| compound | case | method | remark | result |
|---|---|---|---|---|
| gaseous InF2Cl | name: chlorodifluoroindium | G0W0@ωB97X-D3(BJ)//ωB97X-D3(BJ) | - | IE of occupied level 1, numbered from the top with degenerate levels merged 12.6 eV |
| gaseous CHFI2 | name: fluorodiiodomethane | G0W0@ωB97X-D3(BJ)//ωB97X-D3(BJ) | - | IE of occupied level 1, numbered from the top with degenerate levels merged 9.7 eV; IE of occupied level 2, numbered from the top with degenerate levels merged 10.2 eV; IE of occupied level 3, numbered from the top with degenerate levels merged 10.7 eV; IE of occupied level 4, numbered from the top with degenerate levels merged 12.3 eV; IE of occupied level 5, numbered from the top with degenerate levels merged 13.5 eV; IE of occupied level 6, numbered from the top with degenerate levels merged 16.7 eV |
| gaseous TiCl(OMe) | name: chloro(methoxo)titanium | G0W0@ωB97X-D3(BJ)//ωB97X-D3(BJ) | not checked against measurements | IE of occupied level 1, numbered from the top with degenerate levels merged 7.4 eV; IE of occupied level 2, numbered from the top with degenerate levels merged 8.8 eV; IE of occupied level 3, numbered from the top with degenerate levels merged 11.1 eV; IE of occupied level 4, numbered from the top with degenerate levels merged 11.4 eV; IE of occupied level 5, numbered from the top with degenerate levels merged 12.0 eV; IE of occupied level 6, numbered from the top with degenerate levels merged 15.7 eV |
| gaseous AlF3(thf) | name: trifluoro(tetrahydrofuran)aluminium | G0W0@ωB97X-D3(BJ)//ωB97X-D3(BJ) | - | IE of occupied level 1, numbered from the top with degenerate levels merged 12.3 eV |
| gaseous Hacnac | name: 4-methylamino-3-penten-2-one | G0W0@ωB97X-D3(BJ)//ωB97X-D3(BJ) | - | IE of occupied level 1, numbered from the top with degenerate levels merged 8.0 eV; IE of occupied level 2, numbered from the top with degenerate levels merged 9.1 eV; IE of occupied level 3, numbered from the top with degenerate levels merged 11.2 eV; IE of occupied level 4, numbered from the top with degenerate levels merged 12.4 eV; IE of occupied level 5, numbered from the top with degenerate levels merged 13.1 eV; IE of occupied level 6, numbered from the top with degenerate levels merged 13.3 eV |
| gaseous Ti(NMe2)3(OSiH3) | name: tris(dimethylamido)(siloxo)titanium | G0W0@ωB97X-D3(BJ)//ωB97X-D3(BJ) | not checked against measurements | IE of occupied level 1, numbered from the top with degenerate levels merged 8.2 eV; IE of occupied level 2, numbered from the top with degenerate levels merged 8.4 eV; IE of occupied level 3, numbered from the top with degenerate levels merged 10.7 eV; IE of occupied level 4, numbered from the top with degenerate levels merged 11.1 eV; IE of occupied level 5, numbered from the top with degenerate levels merged 11.3 eV; IE of occupied level 6, numbered from the top with degenerate levels merged 12.9 eV |
| gaseous AsCl2Br | name: bromodichloroarsine | G0W0@ωB97X-D3(BJ)//ωB97X-D3(BJ) | - | IE of occupied level 1, numbered from the top with degenerate levels merged 10.6 eV; IE of occupied level 2, numbered from the top with degenerate levels merged 11.2 eV; IE of occupied level 3, numbered from the top with degenerate levels merged 11.9 eV; IE of occupied level 4, numbered from the top with degenerate levels merged 12.5 eV; IE of occupied level 5, numbered from the top with degenerate levels merged 13.7 eV; IE of occupied level 6, numbered from the top with degenerate levels merged 14.3 eV |
| gaseous FeO(OH)2 | name: dihydroxooxoiron | G0W0@ωB97X-D3(BJ)//ωB97X-D3(BJ) | not checked against measurements | IE of occupied level 1, numbered from the top with degenerate levels merged 10.7 eV; IE of occupied level 2, numbered from the top with degenerate levels merged 11.3 eV; IE of occupied level 3, numbered from the top with degenerate levels merged 11.6 eV; IE of occupied level 4, numbered from the top with degenerate levels merged 11.8 eV; IE of occupied level 5, numbered from the top with degenerate levels merged 12.3 eV; IE of occupied level 6, numbered from the top with degenerate levels merged 12.3 eV |
| gaseous TaCl4(OSiMe3) | name: tetrachloro(trimethylsiloxo)tantalum | G0W0@ωB97X-D3(BJ)//ωB97X-D3(BJ) | not checked against measurements | IE of occupied level 1, numbered from the top with degenerate levels merged 10.8 eV; IE of occupied level 2, numbered from the top with degenerate levels merged 11.2 eV; IE of occupied level 3, numbered from the top with degenerate levels merged 11.4 eV; IE of occupied level 4, numbered from the top with degenerate levels merged 11.4 eV; IE of occupied level 5, numbered from the top with degenerate levels merged 11.9 eV; IE of occupied level 6, numbered from the top with degenerate levels merged 12.2 eV |
| gaseous SiF4(NMe3) | name: tetrafluoro(trimethylamine)silicon | G0W0@ωB97X-D3(BJ)//ωB97X-D3(BJ) | - | IE of occupied level 1, numbered from the top with degenerate levels merged 11.6 eV; IE of occupied level 2, numbered from the top with degenerate levels merged 14.0 eV; IE of occupied level 3, numbered from the top with degenerate levels merged 14.1 eV; IE of occupied level 4, numbered from the top with degenerate levels merged 14.9 eV; IE of occupied level 5, numbered from the top with degenerate levels merged 15.0 eV; IE of occupied level 6, numbered from the top with degenerate levels merged 15.2 eV |
| gaseous SbCl2(SMe) | name: dichloro(methanethiolato)antimony | G0W0@ωB97X-D3(BJ)//ωB97X-D3(BJ) | - | IE of occupied level 1, numbered from the top with degenerate levels merged 9.7 eV |
| gaseous CoH(chd) | name: (1,3-cyclohexadiene)hydridocobalt | G0W0@ωB97X-D3(BJ)//ωB97X-D3(BJ) | not checked against measurements | IE of occupied level 1, numbered from the top with degenerate levels merged 7.4 eV; IE of occupied level 2, numbered from the top with degenerate levels merged 8.0 eV; IE of occupied level 3, numbered from the top with degenerate levels merged 8.2 eV; IE of occupied level 4, numbered from the top with degenerate levels merged 8.4 eV; IE of occupied level 5, numbered from the top with degenerate levels merged 9.4 eV; IE of occupied level 6, numbered from the top with degenerate levels merged 9.4 eV |
| gaseous HfCl3(OMe) | name: trichloro(methoxo)hafnium | G0W0@ωB97X-D3(BJ)//ωB97X-D3(BJ) | not checked against measurements | IE of occupied level 1, numbered from the top with degenerate levels merged 11.6 eV; IE of occupied level 2, numbered from the top with degenerate levels merged 11.7 eV; IE of occupied level 3, numbered from the top with degenerate levels merged 12.3 eV; IE of occupied level 4, numbered from the top with degenerate levels merged 12.4 eV; IE of occupied level 5, numbered from the top with degenerate levels merged 12.7 eV; IE of occupied level 6, numbered from the top with degenerate levels merged 13.1 eV |
| gaseous MnI(CO)5 | name: pentacarbonyliodomanganese | G0W0@ωB97X-D3(BJ)//ωB97X-D3(BJ) | not checked against measurements | IE of occupied level 1, numbered from the top with degenerate levels merged 8.5 eV; IE of occupied level 2, numbered from the top with degenerate levels merged 9.4 eV; IE of occupied level 3, numbered from the top with degenerate levels merged 9.6 eV; IE of occupied level 4, numbered from the top with degenerate levels merged 9.9 eV; IE of occupied level 5, numbered from the top with degenerate levels merged 15.0 eV; IE of occupied level 6, numbered from the top with degenerate levels merged 15.3 eV |
| gaseous Ni(CO)2(PH3) | name: dicarbonyl(phosphine)nickel | G0W0@ωB97X-D3(BJ)//ωB97X-D3(BJ) | not checked against measurements | IE of occupied level 1, numbered from the top with degenerate levels merged 7.7 eV; IE of occupied level 2, numbered from the top with degenerate levels merged 7.7 eV; IE of occupied level 3, numbered from the top with degenerate levels merged 7.8 eV; IE of occupied level 4, numbered from the top with degenerate levels merged 7.9 eV; IE of occupied level 5, numbered from the top with degenerate levels merged 8.1 eV; IE of occupied level 6, numbered from the top with degenerate levels merged 11.9 eV |
| gaseous Sn(SiH3) | name: (silyl)tin | G0W0@ωB97X-D3(BJ)//ωB97X-D3(BJ) | not checked against measurements | IE of occupied level 1, numbered from the top with degenerate levels merged 7.2 eV; IE of occupied level 2, numbered from the top with degenerate levels merged 8.5 eV; IE of occupied level 3, numbered from the top with degenerate levels merged 8.8 eV; IE of occupied level 4, numbered from the top with degenerate levels merged 12.3 eV; IE of occupied level 5, numbered from the top with degenerate levels merged 13.6 eV; IE of occupied level 6, numbered from the top with degenerate levels merged 14.4 eV |